TiIrO4 (titanium iridium oxide) (No. 109); r2SCAN meta-GGA; formation energy -2.06 eV/atom